Calculated properties

compound  symmetry  theory  remark  energy of mixing from Al and In in the P63/mmc structure [meV/atom]
ordered Al0.625In0.375  Amm2  vdW-DF-C09  doubtful: the cell and its end members may not have kept one structure  143.8
ordered Al0.375In0.625  Amm2  DFT-PBEsol  doubtful: the cell and its end members may not have kept one structure  136.3